monoclinic C10H10Cu2O12 (P2_1/c, monoclinic) was studied in r2SCAN+rVV10, where its first-neighbor distance r(H–O) equals 0.98 angstrom, its first-neighbor distance r(H–C) equals 1.08 angstrom, its first-neighbor distance r(C–O) equals 1.25 angstrom, its closest C–C contact distance equals 1.39 angstrom and its first-neighbor distance r(Cu–O) equals 1.93 angstrom.
Within r2SCAN+U+rVV10, monoclinic VTl2Br4Cl2 (C2/m, monoclinic) is found to have a first-neighbor distance r(V–Cl) of 2.23 angstrom, a first-neighbor distance r(V–Br) of 2.53 angstrom and a first-neighbor distance r(Tl–Br) of 3.30 angstrom.
Within DFT (r2SCAN), monoclinic PuKO3Cl (P2_1/m, monoclinic) is found to have a first-neighbor distance r(Pu–O) of 1.78 angstrom, a first-neighbor distance r(K–O) of 2.78 angstrom and a first-neighbor distance r(Cl–O) of 2.95 angstrom.
cubic AgEuFr2F6 (Fm-3m, cubic) was studied in DFT (r2SCAN), where its first-neighbor distance r(Eu–F) equals 2.24 angstrom, its first-neighbor distance r(Ag–F) equals 2.44 angstrom and its first-neighbor distance r(Fr–F) equals 3.31 angstrom.
Within DFT (r2SCAN), rhombohedral Zr2N (R-3m, rhombohedral) is found to have a first-neighbor distance r(Zr–N) of 2.26 angstrom.
trigonal CeLiRbCl6 (P-31c, trigonal) was studied in r2SCAN+rVV10, where its first-neighbor distance r(Li–Cl) equals 2.57 angstrom, its first-neighbor distance r(Ce–Cl) equals 2.63 angstrom and its first-neighbor distance r(Rb–Cl) equals 3.23 angstrom.
Within DFT (r2SCAN), tetragonal Al6NiY (P4/mmm, tetragonal) is found to have a first-neighbor distance r(Ni–Al) of 2.45 angstrom, a closest Al–Al contact distance of 2.48 angstrom and a first-neighbor distance r(Y–Al) of 3.15 angstrom.
YTiAs (P4/nmm) was studied in DFT (r2SCAN), where its first-neighbor distance r(Ti–As) equals 2.71 angstrom and its first-neighbor distance r(Y–As) equals 2.93 angstrom.
cubic TcFr2F6 (Fm-3m, cubic) was studied in DFT (r2SCAN), where its first-neighbor distance r(Tc–F) equals 1.94 angstrom and its first-neighbor distance r(Fr–F) equals 3.30 angstrom.
orthorhombic InAgBa4O (Cmcm, orthorhombic) was studied in DFT (r2SCAN), where its first-neighbor distance r(Ba–O) equals 2.62 angstrom, its first-neighbor distance r(Ba–Ag) equals 3.42 angstrom and its first-neighbor distance r(Ba–In) equals 3.65 angstrom.
Within r2SCAN+rVV10, orthorhombic C4H16Cl6N2Ti (Pnnm, orthorhombic) is found to have a first-neighbor distance r(N–H) of 1.03 angstrom, a first-neighbor distance r(H–C) of 1.08 angstrom and a first-neighbor distance r(Ti–Cl) of 2.35 angstrom.
Within DFT (r2SCAN), tetragonal InMoRh2 (P4/mmm, tetragonal) is found to have a first-neighbor distance r(Rh–Mo) of 2.70 angstrom and a first-neighbor distance r(Rh–In) of 2.83 angstrom.